Calculated properties

formula & symmetry & functional & calculated maximum bandgap in the neighbourhood of the Fermi energy [eV] & calculated energy gap between occupied and unoccupied states [eV] \\
\hline
Al₄Ga₃As₇ & No. 119 & GGA-PBEsol & 1.132 & 1.132 \\